First-principles data

With r²SCAN+rVV10, we obtain for the band of the Si-H stretch of SiH bonded to three Si (3 modes per cell) at the reacting site before the step Si-H* + Si(nPr)Cl3 → Si-Si(nPr)Cl2* + HCl on H-passivated Si(100)-2×1 surface made up of H–Si–Si–H dimers (1.2 nm² cell) (remark: not checked against measurements; this method's intensities are noisy on Si and Ge, and weak ones by twofold or more) an infrared intensity (per cell, field normal to the surface) of 56 km/mol. Calculations on the band of the O-H stretch of OH bonded to Hf and Si (one mode per cell) at the reacting site after the step Hf-O-H* + SiH3(NiPr2) → Hf-O-SiH3* + HNiPr2 (earlier: HfCl4 binds at O-H and loses Cl as HCl, then H2O replaces the grafted group's Cl with OH, releasing HCl (three times)) on α-cristobalite SiO₂(101) surface with 4.9 single silanol groups per nm² (1.6 nm² cell) with r²SCAN+rVV10 (remark: not checked against measurements; the product may have lower forms) yield an infrared intensity (per cell, field normal to the surface) of 14 km/mol.